DFT results

[HSE] CuIn4Ir (space group Fmmm, #69), neutral missing indium atom, relative to the pure elements, supercell of 24 atoms (remark: doubtful: it includes the strain energy of another functional's geometry): E_form = 1.0 eV
[r²SCAN] Ga3Al2P5 (space group Imm2), (100) surface, 7.7 Å film: EA = 4.1 eV
[PET-OMat-S (machine-learned potential)] Co4Mn3Pt (space group P4mm, #99), neutral missing platinum atom, relative to the pure elements, supercell of 32 atoms: E_form = 2.4 eV
[HSE] KSe3Tl (space group Cmc2_1, #36): calculated electronic band gap = 1.2 eV